{"formula": "Li2Zr2N3", "sg": "R-3m", "xc": "r2SCAN", "electrical resistivity at 300 K [micro-ohm cm]": 167.9}
{"formula": "trigonal TiV2C3 (titanium vanadium carbide)", "sg": "P-3m1", "xc": "PBEsol", "electrical resistivity at 300 K [micro-ohm cm]": 36.2}
{"formula": "tetragonal intermetallic SrCo2Al9", "sg": "I4_1/amd", "xc": "r2SCAN", "electrical resistivity at 300 K [micro-ohm cm]": 74.2}
{"formula": "CsZn2As2", "sg": "I4/mmm", "xc": "r2SCAN", "electrical resistivity at 300 K [micro-ohm cm]": 31.8}
{"formula": "AlB2-type hafnium diboride", "xc": "r2SCAN", "electrical resistivity at 300 K [micro-ohm cm]": 5.1, "experiment": "resistivity 10 μΩ cm"}
{"formula": "orthorhombic palladium diarsenide", "sg": "Pnnm", "xc": "PBEsol", "electrical resistivity at 300 K [micro-ohm cm]": 19.4}
{"formula": "beta-brass (CuZn)", "sg": "Pm-3m", "xc": "PBEsol", "electrical resistivity at 300 K [micro-ohm cm]": 4.3, "experiment": "resistivity 5 μΩ cm"}
{"formula": "Tb2Au2In", "sg": "P4/mbm", "xc": "r2SCAN", "electrical resistivity at 300 K [micro-ohm cm]": 53.7}
{"formula": "orthorhombic CsTi6Ge2Si4Te6", "sg": "Fmmm", "xc": "r2SCAN", "electrical resistivity at 300 K [micro-ohm cm]": 25.2}
{"formula": "Tb2GeSiH2", "sg": "Amm2", "xc": "r2SCAN", "electrical resistivity at 300 K [micro-ohm cm]": 23.2}
{"formula": "tetragonal intermetallic Tm2Au2Sn", "sg": "P4_2/mnm", "xc": "r2SCAN", "electrical resistivity at 300 K [micro-ohm cm]": 37.6}
{"formula": "hexagonal Sc2Nb2SnC3 (scandium niobium tin carbide)", "sg": "P6_3/mmc", "xc": "r2SCAN", "electrical resistivity at 300 K [micro-ohm cm]": 26.0}